According to PBE, Ga in Cmce has a longest Ga bond length in the first coordination shell of 2.811 Å.